At the rev-vdW-DF2 level, a Ti-for-Ta substitution (next to 6 Al and 6 Ta) in Ta2Al intermetallic (space group I4_1/amd) (substitution level 1/16) (remark: doubtful: it includes the strain energy of another functional's geometry) shows a ΔE_sub of -0.35 eV. According to SevenNet-0 (machine-learned potential), a Zn-for-Cu substitution in hafnium copper arsenide (Hf2CuAs4) (space group P-4m2) (substitution level 1/4) has a ΔE_sub of 0.04 eV. According to BEEF-vdW, an As-for-Te substitution (site 3 of 4) in Mo3VS4Te4 (space group Pm) (substitution level 1/8) (remark: doubtful: it includes the strain energy of another functional's geometry) has a ΔE_sub of 0.39 eV. According to r²SCAN, a Zr-for-Pb substitution in lead diselenide (space group I4/mcm) (substitution level 1/8) (remark: doubtful) has a ΔE_sub of -1.33 eV. According to AM05, a Sn-for-Mg substitution (next to 2 Ag, 1 Au, 5 La and 4 Mg) in Mg4La2AuAg intermetallic (space group Amm2) (substitution level 1/16) (remark: doubtful: it includes the strain energy of another functional's geometry) has a ΔE_sub of -0.71 eV. According to r²SCAN+rVV10+SOC, a Ge-for-Ga substitution (site 1 of 3) in indium gallium aluminum antimonide (In3Ga3Al2Sb8) (space group Cm) (substitution level 1/9) (remark: doubtful: it includes the strain energy of another functional's geometry) has a ΔE_sub of 1.03 eV. According to r²SCAN, a C-for-N substitution in Na5MoNO4 (space group Cmcm) (substitution level 1/4) has a ΔE_sub of 3.77 eV. At the PET-OMat-S (machine-learned potential) level, V substituting for Mn (14-fold site) in Mn3Au4 (space group I4/mmm) (1 in 15) (remark: not the ground state) shows a ΔE_sub of 0.44 eV. At the r²SCAN level, Ni substituting for Co in CoWP2 (space group P63/mmc) (1 in 8) shows a ΔE_sub of -0.05 eV. At the HSE06 level, a Nb-for-Pt substitution (11-fold site) in platinum germanide (Pt2Ge) (space group P31m) (substitution level 1/18) (remark: doubtful: it includes the strain energy of another functional's geometry) shows a ΔE_sub of 0.50 eV. According to HSE06, a Hg-for-Zn substitution in Mg3Pt4Zn intermetallic (space group C2/m) (substitution level 1/4) has a ΔE_sub of 1.18 eV. According to PET-OMat-S (machine-learned potential), an Ag-for-Pd substitution (site 4 of 4) in ZrMn2Pd9 intermetallic (space group P4/mmm) (substitution level 1/18) has a ΔE_sub of 0.45 eV. At the SOGGA level, an Os-for-Ru substitution in calcium ruthenium oxide (CaRuO4) (space group I4_1/amd) (substitution level 1/8) (remark: doubtful: it includes the strain energy of another functional's geometry) shows a ΔE_sub of 0.20 eV. According to PBEsol+D3(BJ), an I-for-Se substitution (next to 2 Bi and 1 Sb) in BiSbSe2Te (space group P-1) (substitution level 1/12) (remark: doubtful: it includes the strain energy of another functional's geometry) has a ΔE_sub of -0.18 eV. At the MS0 level, a Ta-for-Ca substitution (site 3 of 3) in SrCa3Cu4 intermetallic (space group P3m1) (substitution level 1/12) (remark: doubtful: it includes the strain energy of another functional's geometry) shows a ΔE_sub of 2.90 eV. According to LDA, an Au-for-Mg substitution in Mg6SiO8 (space group Fm-3m) (substitution level 1/12) (remark: doubtful: it includes the strain energy of another functional's geometry) has a ΔE_sub of 8.27 eV. At the r²SCAN level, a Cu-for-In substitution in silver indium selenide (space group R-3m) (substitution level 1/7) shows a ΔE_sub of 1.97 eV. According to N12, an Al-for-Mg substitution in magnesium cadmium mercury sulfide (MgCd2Hg2S5) (space group I-4m2) (substitution level 1/5) (remark: doubtful: it includes the strain energy of another functional's geometry) has a ΔE_sub of 0.95 eV. According to r²SCAN, a Co-for-Cu substitution in chalcopyrite copper indium telluride (substitution level 1/8) (remark: doubtful) has a ΔE_sub of 0.85 eV. At the r²SCAN+D3(BJ) level, a Nb-for-Zr substitution (site 2 of 3) in Zr3S2Te4 (space group P3m1) (substitution level 1/12) (remark: doubtful) shows a ΔE_sub of 1.71 eV. According to r²SCAN+rVV10, an Al-for-Ga substitution (site 1 of 2) in monoclinic gallium(III) sulfide (substitution level 1/16) (remark: doubtful: it includes the strain energy of another functional's geometry) has a ΔE_sub of -1.05 eV. According to GAM, a Zr-for-Cu substitution in stannite CZTSe (substitution level 1/10) (remark: doubtful: it includes the strain energy of another functional's geometry) has a ΔE_sub of 0.11 eV. According to HSE06, Se substituting for Br (site 1 of 2) in Sc4BBr3Cl2 (space group P-1) (1 in 9) (remark: doubtful: it includes the strain energy of another functional's geometry) has a ΔE_sub of -0.11 eV. At the PBEsol level, an Al-for-Ga substitution in Ag2GaGeTe4 (space group I-4) (substitution level 1/4) shows a ΔE_sub of -0.28 eV.